* glassy InGaZnO₄, Ga atom (bonded to 4 O; 3.77 Å from the defect) at an O vacancy (charge +2; the missing O was bonded to 1 In and 2 Zn; nearest metals In at 2.2 Å, Zn at 2.4 Å, Zn at 2.5 Å, Ga at 2.7 Å and Ga at 2.8 Å): r2SCAN meta-GGA (remark: not checked against measurements; a learned potential made the glass; without the cell's charged background, about 0.2 eV higher per unit of positive charge; with the core hole its sign may differ) initial-state Ga 1s core-level binding energy shift relative to the Ga average in the defect-free film 0.55 eV, change in the atom's initial-state Ga 1s binding energy on introducing the defect 0.17 eV